Computed values

- Li2O4RhTl (P2/m, no. 10): PBEsol directionally averaged hole effective mass (harmonic mean) 0.992 mₑ, modulus of rigidity (Hill average) 35.05 GPa, Hill-averaged Young's modulus 93.50 GPa, VRH Poisson's ratio 0.334, longitudinal sound speed in the polycrystalline material 4.337 km s⁻¹
- CdMgSSe (Pc, no. 7): r2SCAN directionally averaged hole effective mass (harmonic mean) 0.615 mₑ, frequency of the highest optical mode at Γ in the computed cell 336.0 cm^-1, MgCdSe2–MgCdS2 mixing energy (Pc endmembers as reference) 20.33 meV atom⁻¹
- Cd2HgMgS4 (Amm2, no. 38): r²SCAN+D3(BJ) directionally averaged hole effective mass (harmonic mean) 0.375 mₑ
- Al4SSeTe2 (R3m, no. 160): N12 directionally averaged hole effective mass (harmonic mean) 0.572 mₑ